DFT results

formula, symmetry, method, remark, magnetic moment [μB/atom]
monoclinic TcUNa2O6, P21/c, r2SCAN+U, -, 0.0
Na5GdO4, Pmmn, r²SCAN, the magnetic order is undecided, 0.7
monoclinic KNO2, Cm, HSE, -, 0.0
tetragonal LaI2, I4/mmm, GGA-PBE, -, 0.0
orthorhombic AuCuLu, Imm2, r²SCAN, -, 0.0
cubic PbI2, Fm-3m, r2SCAN+rVV10, -, 0.0
hexagonal Al3Ni2Th, P6/mmm, r²SCAN, -, 0.0
CsSnI3, R-3m, r2SCAN+rVV10, -, 0.0
orthorhombic CoWB, Pnma, GGA-PBE, -, 0.0
CeRu3B2, P6/mmm, GGA-PBE, -, 0.0
cubic Co2NaO4, Fd-3m, r²SCAN, -, 0.1
Rb2Fe3U2O10, P1, r2SCAN+U, -, 0.0